## an O vacancy with added H near the interface of amorphous HfO2 on amorphous In3GaZn2O8, 2.9 Å into the amorphous In3GaZn2O8 from interface 1
HSE06 results
remark: one site in one model; includes a wider rearrangement of the stack; a lower structure may be missing; the passivant doesn't stay bonded at the defect; its depth differs with its charge; not checked against measurements
energy required to remove the H atom to a free atom, with the Fermi level at the VBM of amorphous In₃GaZn₂O₈: 4.94 eV
binding energy with respect to atomic H (positive = exothermic binding) at EF = EV + Eg/2 of amorphous In₃GaZn₂O₈: 3.81 eV
dissociation energy for release of a free H atom, EF = E_CBM of a-In₃GaZn₂O₈: 2.67 eV

## otherwise H-passivated Si(001)-(2×1) surface, band of the Ge-Si stretch of SiH3 bonded to Ge (mixed with the motion of the slab's own bonds; one mode per cell) at the reacting site after the step SiH3Cl(g) → SiH3* + Cl* (at the two atoms of one dimer (bare Ge and bare Ge)), 2.4 nm² cell
r2SCAN+rVV10 results
remark: the product may have lower forms
harmonic frequency: 351 cm^-1
harmonic wavenumber with deuterium substituted for hydrogen: 340 cm^-1

## Mo(110) with half a monolayer of O adsorbed at three-fold hollows in a (2×1) pattern, surface Mo atom (bonded to 2 O and 10 Mo, and to N of the adsorbate; 1.1 Å below the adsorbate-free surface's top heavy atom; one of 2 alike) beside reacted Ta(NMe2)5 (split into C8H24N4Ta (on Mo and O) and C2H6N (on Mo)), coverage 0.89 per nm²
r2SCAN ΔSCF on r2SCAN+rVV10 geometries results
remark: its lab check passed, but had no case like this; other products may be lower
Mo 3d5/2 core-level binding energy (CLBE, Fermi-level reference, aligned to one measured peak): 228.32 eV
Mo 3d5/2 CLS relative to the substrate component: 0.42 eV
initial-state component of the Mo 3d5/2 binding energy shift with respect to the substrate line: 0.47 eV
screening component of the substrate-referenced molybdenum 3d5/2 binding-energy shift: -0.05 eV

## rutile TiO2 with 1 Sn for Ti in 8 formula units, (101) film clamped to the lattice of RuO2, space group P-1, the ideal rutile cell's axes
LDA results
remark: the same calculation in PBEsol on the r2SCAN+rVV10 structure missed its lab check; for one orientation of the dopants
ion-clamped dielectric constant in the a direction: 7.12
ion-clamped dielectric constant along b: 6.89
optical dielectric constant along the c axis: 8.07

## a free-standing (100) film of 8 cation layers cut from tetragonal (P42/nmc) Hf0.5Zr0.5O2, indexed on a 3.6 × 3.6 × 5.2 Å cell, Hf and Zr in alternate planes, with 3 × (O replaced by NH) on each face per 37 Å² cell
PBEsol on r2SCAN+rVV10 geometries results
remark: not checked against measurements; it may have no barrier to the lower form; sensitive to the arrangement of H; only metastable
size of the vacuum-level shift from one face to the other: 0.00 eV

## aqueous [FeF(H2O)5]⁺, octahedral, quintet
ωB97M-V/SMD//B3LYP-D4 with 12 explicit outer waters results
net IAO charge on the outer-sphere waters: 0.22 e

## gas-phase reaction CH3CHCCCH2 → CH2CCCH + CH3
rev-vdW-DF2//PBE0-D3(BJ) results
remark: not checked against measurements
enthalpy change for the reaction at 298 K: 348.4 kJ mol⁻¹

## H_i defect in amorphous In-Ga oxide, cation ratio In:Ga = 3:1, 32 sampled sites that can trap electrons, Fermi level at the conduction band minimum
HSE06 results
remark: a learned potential made the glass
site fraction with stable q = +1: 100 %

## amorphous InGaZnO4 of low density (4.75 g/cm³), Ga atom (bonded to 4 O; 3.58 Å from the defect) at interstitial H (charge +1; as a hydroxyl; nearest metals In at 2.5 Å, In at 2.6 Å, In at 2.7 Å, Zn at 2.9 Å and Ga at 3.2 Å)
HSE06 on r2SCAN geometries results
remark: such values missed their lab check; a learned potential made the glass
⁷¹Ga quadrupole coupling constant (C_Q): -9.5 MHz

## a 2-atom Pd cluster on TiN(111), with a full layer of NH in the places of the next N, lowest form found, unreacted with the surface
RPBE results
remark: the same calculation in r2SCAN+rVV10 missed its lab check; an idealized termination; the flat form isn't level
island binding energy per atom with respect to well-separated adatoms (> 0 if bound): 0.36 eV
reaction energy for cluster(N) → cluster(N−1) + isolated adatom, all adsorbed: 0.71 eV
Eb = (E_slab + n E_atom − E_cluster/slab)/n: 0.88 eV

## protonolysis reaction Zn(C₂H₅)₂ + (CH₃)₂NNH₂ → Zn(CH₃N(CH₃)NH)(C₂H₅) + C₂H₆ in the gas phase
transition-state theory with Eckart tunneling on PBE0-D3(BJ)//ωB97X-D3(BJ) results
remark: the same calculation in ωB97M-V missed its lab check on rates
log10 of the high-pressure-limit rate constant (cm³ molecule⁻¹ s⁻¹) at 100 °C: -26.0
log10 of the high-pressure-limit rate constant (cm³ molecule⁻¹ s⁻¹) at 200 °C: -23.9
log10 of the high-pressure-limit rate constant (cm³ molecule⁻¹ s⁻¹) at 300 °C: -22.5
log10 of the high-pressure-limit rate constant (cm³ molecule⁻¹ s⁻¹) at 400 °C: -21.5

## the reaction CH3CH2CH2* → CH3CH2CH* + H* on Ru/Si-terminated CsCl-type RuSi(110)
RPBE//rev-vdW-DF2 results
forward barrier Ea,fwd, referenced to the adsorbed reactant: 0.85 eV

## substitutional Cl at the O site in a-InGaZnO with In:Ga:Zn = 2:3:1, at an O site originally bonded to Ga at 1.83 Å, In at 2.01 Å, In at 2.33 Å, Fermi level at the conduction band minimum, against ½Cl2 and ½O2
HSE06 results
remark: a learned potential made the glass; not checked against measurements; one site in one model; the ion has left its site, so it's more like an interstitial near a neutral vacancy
energy of formation for charge state -1: 2.46 eV

## amorphous-phase Ga₂O₃, Ga atom (with a share of the trapped electrons; neighbours O at 1.92, 1.98, 2.00 and 2.05 Å; nearest metal Ga at 2.63 Å; 1.58 Å from the defect) at an O vacancy (charge 0; the missing O was bonded to 3 Ga; nearest metals Ga at 1.5 Å, Ga at 1.6 Å, Ga at 2.5 Å, Ga at 3.3 Å and Ga at 3.3 Å)
LAK ΔSCF on r2SCAN geometries results
remark: not checked against measurements; a learned potential made the glass
Ga 2p core-level binding energy shift relative to the Ga average in the defect-free film: -0.45 eV

## dissociative electron capture by gaseous GeHI₃ to give GeI₃ + H⁻
B2GP-PLYP-D3(BJ)//ωB97X-D3(BJ) results
remark: not checked against measurements
thermodynamic energy threshold E_thr at 0 K: 2.36 eV

## isolated Ne⁰–Pb⁰ atom pair, lowest electronic state found, relative to the separate atoms
scalar-relativistic ωB97M-V results
remark: not checked against measurements
pair potential V(r) at r = 0.25 Å: 7897.0 eV
pair potential V(r) at r = 0.3 Å: 5083.5 eV
pair potential V(r) at r = 0.35 Å: 3437.9 eV
pair potential V(r) at r = 0.4 Å: 2416.0 eV
pair potential V(r) at r = 0.45 Å: 1740.3 eV
pair potential V(r) at r = 0.5 Å: 1273.9 eV

## SiO* → O* + Si* on Si-terminated IrSi(011) (b < a < c setting)
RPBE//rev-vdW-DF2 results
remark: not checked against measurements
reaction energy with each species adsorbed separately: 1.26 eV

## aqueous cleavage of the Zn-O bond of Zn(OH)(H2O)2-OZn(OH)(H2O)2 (a cluster model of an oxide of In, Ga, Zn or Sn, such as IGZO or ITO) by acid hydrolysis with H3O⁺, 3 further explicit waters, etchant at 1 mol/L, hydrolysis
ωB97M-V/SMD//B3LYP-D4 results
remark: this method missed its lab check; includes the metal's uptake of water; the metal may hold too few waters; forms with a further bridge, which can be much lower, were left out
Gibbs free energy of activation for Zn–O bond cleavage at 25 °C relative to the separated reactants: -18.5 kJ mol⁻¹
product-complex free energy at 25 °C, referenced to the free reactants: -39.1 kJ mol⁻¹

## Mo(N(CH3)2)(NH3) adsorbed on Mo/N-terminated β-Mo2N(001)
optB88-vdW//rev-vdW-DF2 results
remark: the same calculation in rev-vdW-DF2 missed its lab check
formation energy relative to Mo(s), CH₄(g), NH₃(g) and H₂(g): 0.75 eV

## N diffusion toward the bulk at the Ru(0001) surface, the most weakly bound atom of an adsorbed layer of 10.5 N atoms/nm² (6 per cell), with the others left on the surface, from its most stable site up to 2.15 Å deep to that 2.15 to 4.3 Å deep
BEEF-vdW + harmonic transition-state theory on rescaled rev-vdW-DF2 geometries and vibrations results
remark: not checked against measurements
decimal logarithm of the rate constant k in reciprocal seconds at 200 °C: -3.6
decimal logarithm of the rate constant k in reciprocal seconds at 300 °C: -0.6
decimal logarithm of the rate constant k in reciprocal seconds at 400 °C: 1.4

## amorphous In-Ga-Zn-O (In:Ga:Zn = 1:3:2), Ga atom (neighbours O at 1.81, 1.88, 1.92 and 1.92 Å; H at 2.00 Å; nearest metal Ga at 2.86 Å; 1.89 Å from the defect) at an O vacancy holding one H (charge 0; as H on metal; the missing O was bonded to 3 Ga; nearest metals Ga at 1.9 Å, Ga at 1.9 Å, Ga at 2.5 Å, Ga at 3.3 Å and Ga at 3.3 Å)
LAK on r2SCAN geometries results
remark: not checked against measurements; a learned potential made the glass; the isotropic part lacks core polarization; this form is never the stable one in HSE06
Fermi contact term of the ⁶⁹Ga nucleus: 69.6 MHz
smallest-magnitude principal value of the ⁶⁹Ga hyperfine tensor: 65.5 MHz
intermediate-magnitude principal value of the ⁶⁹Ga hyperfine tensor: 65.9 MHz
largest-magnitude principal component of the gallium-69 hyperfine interaction: 77.4 MHz

## surface dissociation step Al(C₂H₅)₂I* + * → Al(C₂H₅)₂* + I* on Al/Sc-terminated Al₃Sc(111)
optB88-vdW//rev-vdW-DF2 results
remark: the same calculation in rev-vdW-DF2 missed its lab check; an adsorbate has partly split; no saddle, as the path falls straight to the products
Ea along the proposed path (from the adsorbed reactant): 0.05 eV

## isolated Ir atom on a suspended pristine 1T-TiS₂ monolayer
HSE06+rVV10 on r2SCAN+rVV10 geometries results
remark: the same calculation in r2SCAN+rVV10 missed its lab check
E_ads at the most favorable site, referenced to the isolated atom, positive for binding: 5.11 eV
transition-state energy for penetration relative to the free atom: -3.70 eV

## LuIrSn (P-62m), r2SCAN structure
HSE06 + Boltzmann transport with a constant mean free path results
remark: not checked against measurements
transverse orbital magnetoresistance Δρ/ρ at Bλ = 100 T nm (averaged over three axes): 1.5 %
transverse orbital magnetoresistance Δρ/ρ at Bλ = 1000 T nm (averaged over three axes): 32 %
longitudinal orbital MR (three-axis average, field × mean free path = 100 T nm): 0.70 %
longitudinal orbital MR (three-axis average, field × mean free path = 1000 T nm): 13 %

## Ni5Al3 (Cmmm), Ni on Al's site, the 4j Al site, with the a axis shorter than b
r2SCAN + defect scattering theory results
remark: not checked against measurements
isotropic average of the dilute-limit defect resistivity per at.%: 10.4 μΩ cm per at.%
specific residual resistivity along the a axis (dilute limit): 7.44 μΩ cm per at.%
dilute-limit defect resistivity per at.% for current along b: 15.7 μΩ cm per at.%
c-axis residual resistivity per atomic percent in the dilute limit: 8.04 μΩ cm per at.%

## Hf–O bond cleavage in Hf(OH)₃-OHf(OH)₃ (a cluster model of HfO₂) by H₂PO₄⁻ in aqueous solution, 3 further explicit waters, etchant at 1 mol/L, a path on which the metal first binds the new group
LC-ωPBE-D3(BJ)/SMD//B3LYP-D4 results
remark: this method missed its lab check; in ωB97M-V/SMD it lies below a neighboring minimum, so is no barrier from that side; includes the metal's uptake of water; the metal may hold too few waters; forms with a further bridge, which can be much lower, were left out
ΔG‡(TS1) vs. separated reactants (Hf–O formation, 25 °C): -67.0 kJ mol⁻¹
TS2 free energy referenced to the free reactants (H-transfer step, T = 25 °C): -81.9 kJ mol⁻¹

## Cl dopant at the O site of amorphous In-Zn-O with cation ratio In:Zn = 2:1, at an O site originally bonded to Zn at 2.07 Å, Zn at 2.10 Å, In at 2.17 Å, In at 2.32 Å, Fermi level at the conduction band minimum, against ½Cl2 and ½O2
HSE06 results
remark: a learned potential made the glass; not checked against measurements; one site in one model
energy of formation for charge state +1: 0.46 eV

## isolated Ge⁰–Ba⁰ atom pair, lowest electronic state found, classical scattering by the repulsive part of the potential, by centre-of-mass energy
scalar-relativistic MP2 results
remark: not checked against measurements
σm at 100 eV: 5.11 Å²
σm at 300 eV: 3.13 Å²
σm at 1000 eV: 1.72 Å²
σm at 3000 eV: 0.903 Å²

## α-Al₂O₃, Rh incorporated on the Al sublattice, net spin 1 μB at charge +1 and 0 μB at charge 0
HSE06 results
remark: such energies were too low in their lab check
classical (Franck-Condon) emission energy for radiative electron capture at charge +1: 5.56 eV
vertical photoionization energy for electron emission from charge state 0: 7.44 eV
vertical luminescence energy for valence-band hole capture, initial defect charge 0: 0.67 eV
Franck-Condon photoionization energy for hole release from charge +1: 2.56 eV

## aqueous conversion of [Co(C4H5NO4)(H2O)3] (octahedral, quartet, ligand bound by 1 amine N and 2 carboxyl O) to [Co(C4H5NO4)(H2O)2] (trigonal bipyramidal, quartet, ligand bound by 1 amine N and 2 carboxyl O), balanced by liquid water; ligand, in any protonation state: iminodiacetate
r2SCAN-D4/SMD//B3LYP-D4 with no outer waters results
remark: not checked against measurements
ΔG° at 25 °C: 9.1 kJ mol⁻¹

## reaction BrF₂(g) + e⁻ → BrF⁻(g) + F(g)
r2SCAN-D4//ωB97X-D3(BJ) results
remark: not checked against measurements
thermodynamic energy threshold E_thr at 0 K: -0.89 eV

## the gas-phase dissociative electron attachment e⁻ + POF3 → PF3⁻ + O
B2GP-PLYP-D3(BJ)//ωB97X-D3(BJ) results
remark: not checked against measurements
thermodynamic energy threshold E_thr at 0 K: 5.84 eV